amorphous InGaZnO4 surface model (OH coverage = 6.9 nm⁻²), band of the Ga-O stretch of OH bonded to Ga and In (2 modes per cell) at the reacting site after the step O-GaMe2* + H2O → O-GaMe(OH)* + CH4 (earlier: GaMe3 binds at O-H and loses Me as CH4), 1.2 nm² cell by rev-vdW-DF2 (remark: such values missed their lab check in r2SCAN+rVV10; one small patch, and a learned potential made the glass; the product may have lower forms) => intensity-weighted average harmonic wavenumber 509 cm-1
Y diffusion along the coincidence-site-lattice interface between Rh(111) and O-terminated α-quartz SiO2(0001), matched at 13:4 surface cells, rotated by 13.9°, SiO2 strained by -1.5% and -1.5% by DFT (PBEsol) (remark: the same calculation in r2SCAN missed its lab check; an idealized interface) => Y_Rh–V_Rh pair migration barrier along [-101] 3.74 eV, Y_Rh–V_Rh pair migration barrier along [1-21] 3.74 eV
ordered In0.25Al0.75As (space group P-43m), C_As defect, an ordered alloy by HSE06 + a hydrogenic model with r²SCAN's band mass (remark: not checked against measurements) => (0/-1) charge transition level above the VBM 0.09 eV, (0/-1) charge transition level below the CBM 2.07 eV
amorphous In-Ga-Zn oxide (In:Ga:Zn = 3:2:1), O atom (bonded to 4 In; 3.67 Å from the defect) at interstitial H (charge -1; as a hydroxyl; nearest metals Ga at 2.3 Å, Zn at 2.6 Å, In at 2.7 Å, Ga at 2.7 Å and Ga at 3.0 Å) by LAK on r²SCAN geometries (remark: such values missed their lab check; a learned potential made the glass; it may ionize in a larger cell; metals trap two of the electrons, and in HSE06 such forms are almost never as stable as charge +1) => ¹⁷O quadrupole coupling C_Q (eQV_zz/h) 3.04 MHz
wurtzite GaN (space group P63mc), B on Ga's site next to Sc on Ga's site, charge 0 by DFT (r2SCAN) => mean Bader charge per atom for 2 Ga atoms lying 4.1 Å from the defect center 1.60 e, q_Bader(Ga) for one atom 4.4 Å from the defect center 1.60 e, q_Bader(N) for one atom 4.6 Å from the defect center -1.61 e
bare β-Ga2O3(010), gain peak (mostly the antisymmetric deformation of CH3 bonded to Si; the lower in wavenumber of 2 such) in the infrared difference spectrum (after less before, reacting groups only, field normal to the surface, 20 cm-1 line width) of the step SiMe3(NMe2) → SiMe3* + NMe2*, 1.4 nm² cell by r²SCAN+rVV10 (remark: not checked against measurements; the product may have lower forms) => IR intensity gained per cell (single-line equivalent at equal height) 2.1 km/mol
P63mc phase of ZnO incorporating 1.2×10²¹ V atoms per cm³ in place of 2.78% of its Zn atoms, periodic array of neutral dopants, at the undoped r2SCAN lattice, no spin-orbit coupling by DFT (r2SCAN) (remark: not checked against measurements) => ΔE_V on doping (host-core aligned) -0.034 eV, spectral weight retained by the valence band edge 87 %, V-projected weight of the valence-band edge 0.2 %, exchange splitting of the valence band maximum (minority minus majority spin) 0.003 eV, ΔE_CBM (doped minus undoped, host cores aligned) 0.003 eV, spectral weight P_Km(k) of the conduction band edge state 99 %
free-standing (110)-cut membrane of rutile-structured TiO2 (P42/mnm) comprising 6 cationic layers, 2×1 cell, bare, doped with 1 Hf for Ti per 38 Å² cell, dopants in the second cation layer by one-shot HSE06 on r²SCAN+rVV10 orbitals and geometries (remark: not checked against measurements; the k-mesh can miss a band edge) => E_vac − E_VBM at the surface closest to the dopants 8.58 eV, ionization potential on the side away from the dopants 8.30 eV
monoclinic HfO2(001) after fluorination, with 7.6 F atoms/nm² in bridge sites, surface Hf atom (bonded to 3 O and 2 F, and to F of the adsorbate; 1.2 Å below the adsorbate-free surface's top heavy atom) beside reacted NF3 (split into NO (with O from the slab, with no bond to the surface) and 3 × F (on Hf)), coverage 0.95 per nm² by HSE06 ΔSCF on r²SCAN+rVV10 geometries (remark: its lab check passed, but had no case like this; one of several forms of this termination; the surface is metastable, as it has a lower form; its calibration, in a metal, may not carry over; other products may be lower; less sure for a transition metal in a compound) => Hf 4f7/2 BE (vs. E_vac of the adsorbate-free surface, one-point calibration to experiment) 23.66 eV
amorphous GaZnO_x (Ga/Zn = 1/1), Zn atom (bonded to 5 O; 3.70 Å from the defect) at an O vacancy with one H 2.2 Å away (charge -1; as H on metal; the missing O was bonded to 1 Ga and 3 Zn; the metals nearest to the vacant site are Ga at 1.5 Å, Zn at 1.7 Å, Zn at 1.8 Å, Zn at 2.0 Å and Ga at 3.3 Å) by HSE06 on r²SCAN geometries (remark: such values missed their lab check; a learned potential made the glass; metals trap two of the electrons) => ⁶⁷Zn NQCC (C_Q) -18.6 MHz
4H-SiC, (Cl_C–Be_Si) defect complex, 4H polytype, charge 0, spin 1/2, on the hexagonal site of C and the quasi-cubic site of Si, about C1 symmetry, nucleus: C with 4 Si at 1.83 to 1.90 Å, 1.83 Å from the atom with the most spin, the lower in isotropic coupling's size of 2 such by hybrid DFT (HSE06) => smallest-magnitude principal value of the ¹³C hyperfine tensor 20.4 MHz, middle principal component of the carbon-13 HFC tensor (ordered by magnitude) 20.6 MHz, principal ¹³C hyperfine coupling constant of largest magnitude 27.5 MHz, core-polarization contribution to the ¹³C isotropic hyperfine coupling constant -0.75 MHz
INT1 for aqueous HF2⁻/NH4⁺-mediated Si–Ge cleavage in SiH(GeH3)(OH)–GeH3 (SiGe cluster model), 3 further explicit waters, etchant at 1 mol/L, its parts already together, associative path; at this point: adduct by ωB97M-V/SMD//B3LYP-D4 => Si-Ge Wiberg bond order (bond to the leaving group) 0.72, IAO partial charge of the central Si 1.02 e, q_IAO(leaving Ge) -0.04 e, Si–F Wiberg index for the newly created bond 0.38
Co65Ti35 in amorphous form, melt-quenched, begun with parallel moments, atoms at rest, two spin channels in parallel by LDA + Kubo-Greenwood on PBEsol geometries (remark: the same calculation in PBEsol missed its lab check on glasses; spin mixing could raise it; a learned potential made the glass) => residual resistivity 143 uOhm cm
Pd (isolated adatom) on ZrO2 (monoclinic, bare (-111) face) by transition-state theory on HSE06//r²SCAN+rVV10 with r²SCAN+rVV10's prefactor (remark: the same calculation in r2SCAN+rVV10 missed its lab check on barriers) => Γ_hop per path in the second easiest direction at 25 °C 820000 s⁻¹, Γ_hop per path in the second easiest direction at 100 °C 1.8e+07 s⁻¹, Γ_hop per path in the second easiest direction at 250 °C 6.3e+08 s⁻¹, Γ_hop per path in the second easiest direction at 400 °C 4.5e+09 s⁻¹
cubic InP (space group F-43m), Pd_In defect, net spin 3 μB at charge 0 and 2 μB at charge -1 by DD-r²SCAN + one-dimensional multiphonon theory with HSE06 coupling (remark: the spin is unsure; other routes probably dominate; such values missed their lab check badly, and real capture can be far faster) => direct multiphonon hole capture cross-section at room temperature, charge state -1 1.3e-20 cm²
individual Pd adatom at the Ru(0001) B-step with triangular microfacets by transition-state theory on r²SCAN+rVV10 with PBEsol's prefactor (remark: this method missed its lab check on barriers; the program warned about an electronic state; the slab's magnetism may be an artefact; the prefactor is assumed, and may be tenfold off) => per-path rate constant for interlayer exchange down the step at 25 °C 1.1e-05 s⁻¹, per-path rate constant for interlayer exchange down the step at 100 °C 0.033 s⁻¹, per-path rate constant for interlayer exchange down the step at 250 °C 300 s⁻¹, per-path rate constant for interlayer exchange down the step at 400 °C 46000 s⁻¹